Calculated properties

r2SCAN+SOC predicts that ordered Hf0.5Zr4.5Ga3O in C2/m (dopant pair: middle) (remark: doubtful: it includes the strain energy of another functional's geometry) has an interaction energy of the pair (negative for attraction) of 0.006 eV.

PBEsol predicts that Ga14Se7Bi2Te12 in P1 (dopant pair: middle) has an interaction energy of the pair (negative for attraction) of -0.011 eV.

HSE06 gives Ag4In2B2PSe7 in P1 (two widely spaced dopants) (remark: doubtful: it includes the strain energy of another functional's geometry) an interaction energy of the pair (negative for attraction) of -0.276 eV.

HSE06 predicts that Ga12Al6O2N13As3 in P31m (dopant pair: middle) (remark: doubtful: it includes the strain energy of another functional's geometry) has an interaction energy of the pair (negative for attraction) of -2.356 eV.